Calculated properties

GAM predicts that ordered SrHf₀.₅Zr₀.₅P₂ (space group Imma, no. 74) (remark: doubtful: it includes the strain energy of another functional's geometry) has an E_rel (reference: P2/m ordering, 46% unlike pairs) of 162.8 meV atom⁻¹.
HSE06 predicts that Y4SnPTe2 (space group Imma) (C2/m order with 46% unlike pairs) (remark: doubtful: it includes the strain energy of another functional's geometry) has an E_rel (reference: P2/m ordering, 46% unlike pairs) of 0.503 meV atom⁻¹.
PBE0 gives Sr2LuInTe4 (space group Imma) (C2/m order with 46% unlike pairs) (remark: doubtful: it includes the strain energy of another functional's geometry) an E_rel (reference: P2/m ordering, 46% unlike pairs) of 3.301 meV atom⁻¹.